Simulation summary

- grain-boundary H in fcc Ag, S11 (113)[1-10] symmetric tilt boundary, one solute per 0.70 nm² of boundary area: r2SCAN (remark: not checked against measurements) free surface segregation energy E_seg (bulk Ag interstitial reference, most stable site on either fracture surface, exothermic negative) -0.57 eV